First-principles data

AlN (aluminium nitride), Al-site P, charge -3, spin 1/2, about C1 symmetry, nucleus: Al with 4 N at 1.85 to 1.90 Å, 5.64 Å from the atom with the most spin | DD-PBE0 on HSE06 geometries (remark: this charge is never the stable one; rough, as it's sensitive to the k-mesh; the isotropic part lacks core polarization) | isotropic component of the aluminum-27 hyperfine interaction: 9.57 MHz | ²⁷Al anisotropic hyperfine constant b (A∥ = a + 2b): 0.27 MHz
α-aluminium oxide (R-3c), Fe in an interstitial position, charge -1, spin 1/2, about C1 symmetry, nucleus: Al with 4 O at 1.78 to 2.20 Å and 1 Fe at 2.14 Å, 2.14 Å from the atom with the most spin | HSE06 (remark: this charge is never the stable one; the isotropic part lacks core polarization) | isotropic component of the aluminum-27 hyperfine interaction: -301 MHz | ²⁷Al anisotropic hyperfine constant b (A∥ = a + 2b): -6.69 MHz